Relaxed structures from a DFT study of Mn on B's site at the P core of the 30° Shockley partial in BP (F-43m)

They can include metastable forms and reference structures, such as a clean host or a free molecule. Learned potentials proposed many of the starting structures, and made any amorphous part.

The defect in the dipole's cell (B287MnP288, net moment 2 μB), relaxed in r2SCAN:
576
Lattice="17.1489 -15.7539 0.7958 16.2748 15.7539 -0.6512 0 0 12.8304" pbc="T T T"
P 10.01 7.538 -0.251
B 11.882 8.188 -0.16
B 23 8.184 -0.208
B 13.831 2.947 -0.066
P 13.78 4.911 -0.113
P 19.34 4.909 -0.092
B 15.632 5.562 -0.091
B 21.177 5.57 -0.134
P 15.612 7.525 -0.1
P 21.16 7.523 -0.143
B 17.465 8.173 -0.096
P 17.468 10.135 -0.071
P 11.896 10.165 -0.139
B 13.769 10.806 -0.078
B 19.318 10.781 -0.091
P 17.55 2.289 -0.027
B 19.383 2.949 -0.049
P 19.339 12.739 -0.035
P 13.812 12.773 -0.011
B 15.682 13.429 0.016
B 10.391 -2.353 0.189
B 21.472 -2.281 0.206
B 8.598 -5.062 0.335
P 8.607 -3.159 0.3
P 23.423 -5.548 0.359
B 25.293 -4.864 0.447
P 25.295 -2.86 0.404
P 6.728 -5.634 0.453
B 4.906 -2.392 0.545
B 27.211 -2.253 0.728
P 5.007 -0.434 0.738
B 3.214 0.307 0.829
P 32.947 -0.338 0.94
B 31.138 0.336 0.977
P 3.381 2.288 0.993
P 27.367 -0.283 1.09
B 5.283 2.914 1.083
P 5.32 4.91 1.13
B 27.602 3.022 1.226
P 7.878 -0.619 1.342
P 27.624 4.963 1.251
B 7.201 5.551 1.26
B 9.076 8.214 1.32
P 9.163 2.239 1.413
P 25.771 2.394 1.406
P 10.975 4.907 1.414
B 23.94 5.605 1.364
P 23.931 7.544 1.367
B 11.017 2.936 1.47
B 22.145 2.966 1.497
P 16.567 4.907 1.522
P 22.11 4.925 1.457
B 12.835 5.565 1.472
B 18.412 5.561 1.513
P 12.82 7.535 1.459
P 18.391 7.521 1.503
B 14.682 8.182 1.5
B 20.237 8.173 1.474
P 14.691 10.149 1.526
P 20.237 10.129 1.493
B 16.551 10.798 1.543
B 9.504 0.288 1.613
B 20.409 0.332 1.633
P 14.774 2.289 1.564
P 20.321 2.297 1.556
B 16.615 2.945 1.565
P 16.584 12.764 1.606
B 18.438 13.418 1.599
P 13.06 -0.341 1.668
P 18.579 -0.329 1.66
P 24.077 -0.275 1.661
B 14.879 0.324 1.653
P 14.966 -13.434 1.759
B 16.823 -12.771 1.759
P 16.869 -10.807 1.812
B 18.732 -10.156 1.836
B 13.19 -10.141 1.85
B 15.04 -7.53 1.836
P 15.026 -5.571 1.818
B 16.87 -4.914 1.812
P 11.307 -2.986 1.803
P 16.828 -2.951 1.761
B 13.128 -2.307 1.755
B 18.67 -2.294 1.763
P 13.196 -8.187 1.86
P 18.749 -8.188 1.851
B 9.51 -7.579 1.945
B 20.612 -7.536 1.894
P 9.508 -5.645 1.936
P 20.605 -5.564 1.87
B 11.332 -4.946 1.855
B 22.466 -4.902 1.928
P 22.433 -2.928 1.858
B 7.693 -2.486 1.881
B 24.285 -2.233 1.918
P 24.36 -8.209 2.029
B 25.764 0.535 1.983
P 26.236 -5.548 2.093
B 5.808 -4.978 2.089
P 5.82 -3.027 2.111
B 28.119 -4.921 2.25
P 28.155 -2.948 2.319
B 30.055 -2.314 2.397
P 2.244 -0.346 2.397
B 0.433 0.33 2.427
P 30.239 -0.334 2.566
B 28.463 0.337 2.638
Mn 6.31 0.118 2.671
P 28.514 2.331 2.776
P 6.251 2.387 2.759
B 8.179 2.906 2.949
P 8.159 4.899 2.903
B 26.704 5.616 2.876
B 24.843 3.115 2.972
P 24.845 5.015 2.964
B 10.026 5.567 2.987
P 10.016 7.551 2.957
B 11.886 8.196 3.049
B 23.008 8.179 2.999
P 11.976 2.282 3.12
P 23.06 2.334 3.106
B 13.824 2.945 3.145
P 13.777 4.91 3.096
P 19.345 4.909 3.116
B 15.63 5.562 3.117
B 21.184 5.569 3.073
P 15.612 7.526 3.107
P 21.164 7.525 3.064
B 17.465 8.176 3.112
P 17.468 10.139 3.136
P 11.896 10.171 3.072
B 13.769 10.809 3.134
B 19.319 10.788 3.116
B 23.093 0.354 3.211
P 17.555 2.29 3.181
B 19.389 2.947 3.158
P 13.809 12.776 3.203
P 19.335 12.751 3.174
B 15.68 13.43 3.231
P 10.301 -0.367 3.283
P 15.812 -0.331 3.272
P 21.307 -0.316 3.272
B 12.112 0.317 3.252
B 17.644 0.326 3.258
P 17.724 -13.439 3.352
B 14.074 -12.762 3.388
B 19.601 -12.781 3.387
P 14.105 -10.801 3.436
P 19.654 -10.813 3.442
B 15.954 -10.148 3.423
P 15.965 -8.185 3.438
B 17.818 -7.532 3.447
P 17.806 -5.568 3.428
B 14.095 -4.918 3.419
P 14.055 -2.957 3.37
P 19.616 -2.949 3.393
B 10.373 -2.332 3.401
B 15.889 -2.296 3.351
B 21.461 -2.28 3.417
B 21.529 -10.17 3.51
P 10.432 -8.2 3.535
P 21.55 -8.19 3.515
B 12.272 -7.536 3.474
P 12.258 -5.582 3.457
B 8.577 -4.99 3.544
B 19.658 -4.914 3.452
P 8.569 -3.047 3.506
B 23.422 -7.539 3.601
P 23.425 -5.549 3.565
P 25.307 -2.873 3.605
P 6.73 -5.627 3.661
B 25.298 -4.87 3.651
B 4.895 -2.347 3.788
B 27.235 -2.266 3.917
B 25.799 0.531 3.87
B 3.075 0.349 4.054
P 4.797 -0.372 4.174
P 27.475 -0.297 4.189
P 32.936 -0.337 4.176
B 31.118 0.334 4.212
P 3.356 2.321 4.202
B 5.262 2.988 4.309
P 5.306 4.95 4.346
B 27.617 3.028 4.404
P 27.629 4.966 4.449
P 25.795 2.389 4.471
B 7.199 5.556 4.467
B 9.076 8.217 4.53
P 9.146 2.255 4.624
P 10.97 4.907 4.624
B 23.939 5.611 4.599
P 23.929 7.552 4.593
B 11.007 2.935 4.684
B 22.142 2.969 4.715
P 16.566 4.907 4.729
P 22.109 4.928 4.673
B 12.832 5.564 4.682
B 18.411 5.561 4.719
P 12.82 7.534 4.667
P 18.391 7.521 4.71
B 14.683 8.181 4.708
B 20.236 8.174 4.679
P 14.693 10.148 4.734
P 20.234 10.13 4.699
P 7.52 -0.464 4.779
P 24.182 -0.269 4.757
B 9.3 0.296 4.833
P 14.77 2.289 4.771
P 20.318 2.297 4.772
B 16.612 2.944 4.772
B 16.553 10.799 4.752
P 16.588 12.764 4.817
B 18.44 13.429 4.812
P 13.037 -0.338 4.875
P 18.571 -0.329 4.885
B 14.865 0.325 4.859
B 20.393 0.332 4.863
P 14.961 -13.434 4.974
B 16.819 -12.772 4.972
P 16.868 -10.807 5.021
B 18.731 -10.154 5.044
B 15.041 -7.529 5.044
P 15.025 -5.57 5.026
B 16.869 -4.914 5.021
P 11.291 -2.974 5.011
P 16.826 -2.951 4.97
B 13.117 -2.302 4.963
B 18.667 -2.294 4.973
B 13.193 -10.138 5.054
P 13.197 -8.185 5.067
P 18.749 -8.186 5.058
B 20.613 -7.534 5.102
P 9.493 -5.61 5.14
P 20.608 -5.561 5.077
B 11.325 -4.934 5.063
B 22.472 -4.897 5.133
P 22.445 -2.92 5.061
B 7.617 -2.387 5.109
B 24.309 -2.226 5.109
P 24.36 -8.205 5.238
B 9.502 -7.557 5.153
P 26.234 -5.545 5.305
B 5.8 -4.979 5.289
P 5.805 -3.03 5.329
B 28.114 -4.915 5.463
P 28.145 -2.938 5.537
B 30.039 -2.308 5.613
P 2.218 -0.337 5.637
B 0.426 0.337 5.663
B 5.946 0.315 5.655
P 30.152 -0.324 5.802
B 28.31 0.36 5.875
P 6.195 2.277 5.901
P 28.469 2.337 5.987
B 8.13 2.876 6.146
P 8.136 4.876 6.113
B 26.709 5.605 6.078
B 24.905 2.961 6.17
P 24.877 4.933 6.165
B 10.011 5.552 6.195
P 10.01 7.54 6.166
B 23 8.198 6.205
P 11.967 2.28 6.326
P 23.086 2.314 6.307
P 13.775 4.909 6.304
P 19.341 4.911 6.323
B 15.629 5.561 6.325
B 21.178 5.574 6.281
P 15.612 7.526 6.315
P 21.161 7.53 6.271
B 11.882 8.19 6.256
B 17.467 8.177 6.32
P 17.472 10.141 6.344
P 11.896 10.165 6.277
B 13.77 10.806 6.338
B 19.324 10.795 6.324
B 23.229 0.358 6.392
P 17.549 2.289 6.389
B 13.819 2.943 6.353
B 19.383 2.95 6.366
P 13.811 12.773 6.407
P 19.353 12.76 6.385
B 15.681 13.431 6.436
P 10.244 -0.361 6.475
P 15.797 -0.332 6.479
P 21.381 -0.318 6.46
B 12.074 0.315 6.451
B 17.626 0.325 6.466
P 17.724 -13.434 6.567
B 14.053 -12.768 6.599
B 19.598 -12.768 6.602
P 14.097 -10.805 6.644
B 15.95 -10.15 6.632
P 15.964 -8.187 6.645
P 17.808 -5.567 6.635
B 14.091 -4.918 6.626
P 14.048 -2.957 6.575
P 19.622 -2.946 6.598
B 10.35 -2.322 6.607
B 15.883 -2.296 6.558
B 21.473 -2.281 6.621
P 19.652 -10.803 6.655
B 21.525 -10.152 6.726
P 10.427 -8.201 6.736
P 21.548 -8.181 6.729
B 12.269 -7.538 6.679
B 17.818 -7.532 6.655
P 12.253 -5.581 6.661
B 19.662 -4.912 6.659
P 8.541 -3.01 6.717
B 23.421 -7.536 6.81
P 23.423 -5.546 6.775
B 8.562 -4.962 6.753
P 25.295 -2.86 6.819
P 6.721 -5.614 6.867
B 25.293 -4.863 6.862
B 4.928 -2.345 6.996
B 27.211 -2.253 7.143
P 5.036 -0.368 7.214
B 3.211 0.328 7.239
P 32.93 -0.336 7.374
B 31.128 0.337 7.404
P 3.369 2.309 7.401
P 27.367 -0.284 7.506
B 5.266 2.955 7.488
P 5.31 4.927 7.542
B 27.603 3.022 7.64
P 27.624 4.963 7.663
B 7.194 5.553 7.675
B 9.074 8.213 7.737
P 9.129 2.246 7.828
P 25.771 2.394 7.821
P 10.964 4.901 7.832
B 23.94 5.608 7.776
P 23.929 7.548 7.778
B 10.996 2.927 7.889
B 22.146 2.967 7.911
P 16.565 4.906 7.937
P 22.111 4.926 7.871
B 12.828 5.561 7.889
B 18.41 5.56 7.928
P 12.817 7.532 7.875
P 18.39 7.519 7.918
B 14.681 8.181 7.915
B 20.235 8.172 7.888
P 14.692 10.149 7.942
P 20.234 10.126 7.909
B 20.411 0.332 8.046
P 14.767 2.287 7.978
P 20.322 2.297 7.969
B 16.61 2.943 7.98
B 16.554 10.8 7.959
P 16.591 12.766 8.023
B 18.449 13.425 8.018
P 13.018 -0.34 8.077
P 18.582 -0.33 8.072
P 24.078 -0.275 8.077
B 9.304 0.297 8.058
B 14.854 0.324 8.063
P 14.963 -13.433 8.178
B 16.819 -12.767 8.179
P 16.868 -10.805 8.23
P 15.026 -5.571 8.231
B 16.871 -4.915 8.226
P 11.283 -2.974 8.214
P 16.828 -2.952 8.173
B 13.11 -2.304 8.168
B 18.671 -2.294 8.176
B 18.729 -10.15 8.255
B 13.19 -10.141 8.263
P 13.196 -8.187 8.273
P 18.748 -8.184 8.268
B 15.04 -7.531 8.25
B 20.61 -7.531 8.314
P 9.489 -5.608 8.342
P 20.605 -5.561 8.287
B 11.321 -4.934 8.267
B 22.466 -4.901 8.344
P 22.434 -2.928 8.274
B 24.285 -2.232 8.333
P 24.358 -8.209 8.447
B 9.5 -7.557 8.352
B 7.629 -2.428 8.377
B 25.764 0.535 8.399
P 26.236 -5.549 8.51
B 5.801 -4.988 8.504
P 7.637 -0.536 8.452
P 5.805 -3.047 8.552
B 28.118 -4.921 8.666
P 28.154 -2.949 8.736
B 30.053 -2.314 8.814
P 2.269 -0.342 8.816
B 0.447 0.332 8.85
B 5.983 0.312 8.852
P 30.232 -0.334 8.988
B 28.459 0.337 9.058
P 6.206 2.271 9.097
P 28.513 2.331 9.192
P 8.136 4.873 9.322
B 26.704 5.615 9.282
B 8.131 2.872 9.356
B 24.843 3.115 9.385
P 24.845 5.015 9.376
B 10.01 5.55 9.403
P 10.009 7.54 9.374
B 23.007 8.169 9.412
P 11.965 2.275 9.533
P 23.06 2.334 9.52
P 13.773 4.906 9.51
P 19.344 4.907 9.53
B 15.628 5.559 9.532
B 21.183 5.566 9.487
P 15.611 7.524 9.522
P 21.163 7.52 9.478
B 11.88 8.19 9.465
B 17.465 8.175 9.527
P 11.894 10.168 9.487
B 13.768 10.808 9.549
B 19.323 10.789 9.532
B 23.093 0.354 9.626
P 17.555 2.288 9.593
B 13.817 2.941 9.559
B 19.389 2.946 9.571
P 17.471 10.139 9.551
P 13.809 12.775 9.617
P 19.351 12.752 9.592
B 15.682 13.43 9.645
P 10.251 -0.376 9.718
P 15.816 -0.332 9.673
P 21.307 -0.316 9.686
B 12.085 0.311 9.67
B 17.646 0.325 9.664
P 17.727 -13.438 9.77
B 14.073 -12.761 9.806
B 19.603 -12.779 9.805
B 15.953 -10.147 9.84
P 17.806 -5.568 9.844
B 14.095 -4.92 9.829
P 14.055 -2.959 9.776
P 19.617 -2.949 9.808
B 10.355 -2.339 9.822
B 15.889 -2.297 9.761
B 21.462 -2.28 9.831
P 14.104 -10.801 9.851
P 19.654 -10.812 9.859
B 21.529 -10.167 9.927
P 10.432 -8.201 9.936
P 15.965 -8.185 9.854
P 21.55 -8.191 9.934
B 12.271 -7.537 9.883
B 17.818 -7.532 9.864
P 12.258 -5.584 9.863
B 19.658 -4.913 9.869
B 23.421 -7.539 10.018
P 23.424 -5.55 9.982
B 8.57 -4.997 9.975
P 8.556 -3.057 9.963
P 25.306 -2.873 10.021
P 6.726 -5.642 10.076
B 25.297 -4.87 10.067
B 4.925 -2.355 10.198
B 27.233 -2.265 10.333
B 25.796 0.532 10.286
P 5.015 -0.373 10.383
B 3.212 0.321 10.435
P 27.471 -0.297 10.606
P 32.945 -0.337 10.589
B 31.123 0.334 10.628
P 3.374 2.302 10.606
B 5.273 2.942 10.694
P 5.313 4.916 10.747
B 27.616 3.029 10.818
P 25.794 2.39 10.886
P 27.628 4.967 10.861
B 7.195 5.548 10.883
B 9.073 8.213 10.945
P 9.131 2.228 11.043
P 10.964 4.896 11.039
B 23.938 5.605 11.013
P 23.93 7.542 11.006
B 11 2.921 11.096
B 22.141 2.967 11.13
P 16.567 4.906 11.143
P 22.108 4.925 11.088
B 12.829 5.558 11.096
B 18.411 5.558 11.133
P 12.817 7.529 11.081
P 18.389 7.517 11.124
B 14.681 8.179 11.122
B 20.234 8.166 11.095
P 14.692 10.146 11.148
P 20.231 10.117 11.116
P 24.18 -0.269 11.173
P 14.775 2.288 11.181
P 20.318 2.296 11.186
B 16.615 2.944 11.184
B 16.554 10.797 11.166
P 16.591 12.762 11.228
B 18.447 13.419 11.222
P 13.071 -0.344 11.266
P 18.571 -0.33 11.296
B 9.325 0.273 11.323
B 14.887 0.324 11.257
B 20.393 0.331 11.277
P 14.963 -13.434 11.39
B 16.824 -12.773 11.389
P 16.87 -10.808 11.438
P 15.026 -5.57 11.439
B 16.869 -4.914 11.435
P 11.308 -2.99 11.417
P 16.827 -2.951 11.382
B 13.13 -2.308 11.37
B 18.668 -2.294 11.387
B 18.733 -10.156 11.462
B 13.192 -10.138 11.468
P 13.197 -8.185 11.48
P 18.75 -8.188 11.476
B 15.04 -7.529 11.458
B 20.614 -7.536 11.52
P 9.51 -5.652 11.544
P 20.609 -5.562 11.494
B 11.333 -4.949 11.471
B 22.471 -4.897 11.549
P 22.444 -2.92 11.477
B 24.308 -2.225 11.524
B 9.51 -7.584 11.558
B 7.642 -2.481 11.607
P 24.358 -8.212 11.654
P 26.233 -5.548 11.719
B 5.801 -5.006 11.704
P 5.805 -3.072 11.746
B 28.113 -4.916 11.878
P 7.666 -0.577 11.95
P 28.145 -2.939 11.951
B 30.039 -2.308 12.026
P 2.283 -0.349 12.021
B 5.932 0.276 11.999
B 0.47 0.329 12.053
P 30.153 -0.324 12.214
B 28.311 0.361 12.289
P 6.204 2.242 12.306
P 28.469 2.339 12.402
P 8.137 4.867 12.529
B 26.711 5.598 12.493
B 8.136 2.863 12.566
B 24.904 2.96 12.586
P 24.877 4.931 12.581
B 10.011 5.548 12.61
P 11.987 2.28 12.736
P 23.085 2.313 12.722
B 12.183 0.317 12.849
B 23.227 0.358 12.808
P 10.411 -0.367 12.883
P 15.806 -0.333 12.89
P 21.378 -0.318 12.876
B 17.631 0.324 12.879
P 17.738 -13.441 12.978
B 14.053 -12.768 13.013
B 19.614 -12.786 13.016
B 15.95 -10.15 13.047
B 14.095 -4.921 13.04
P 14.056 -2.96 12.988
P 19.621 -2.945 13.014
B 15.889 -2.297 12.971
P 14.096 -10.804 13.059
P 19.659 -10.818 13.068
B 21.534 -10.177 13.134
P 15.963 -8.186 13.061
P 21.553 -8.195 13.143
B 12.271 -7.543 13.094
B 17.818 -7.533 13.071
P 12.259 -5.588 13.076
P 17.807 -5.567 13.05
B 19.661 -4.912 13.074
P 10.432 -8.213 13.151
B 23.421 -7.538 13.224
